DFT results

We ran LAK on r²SCAN geometries on an O atom (bonded to 4 In; to 4 In and 1 Zn without the defect; 2.61 Å from the defect) at an O vacancy holding one H (charge +1; as H on metal; the missing O was bonded to 2 In and 1 Ga; nearest metals Ga at 1.9 Å, In at 2.0 Å, In at 2.4 Å, Ga at 3.3 Å and Zn at 3.4 Å) in InGaZnO4 quenched into the amorphous state at 3 K ps⁻¹ (remark: such values missed their lab check; a learned potential made the glass) and found that its C_Q (e²qQ/h) of ¹⁷O is 2.81 MHz.